First-principles data

| crystal | system | functional | closest C···Pt contact, C of the molecule to Pt of the surface [Å] | precursor Ru height above the top non-hydrogen atom of the undisturbed layer [Å] | Q$_{Bader}$(adsorbate) [e] |
|---|---|---|---|---|---|
| clean Pt(111) surface | tricarbonyl(trimethylenemethane)ruthenium adsorbed on a full inhibitor layer of ethanol (bound by EtOH → C2H5O* + ½ H2; 4.2 per nm²), less one molecule per cell,, 1.67 nm² cell | r2SCAN+rVV10 | 3.16 | 2.3 | 0.01 |